EAM (force field) gives Mo₃Co (space group P4/mmm, tetragonal) (remark: without LO-TO splitting) a highest zone-center phonon of 279 cm⁻¹.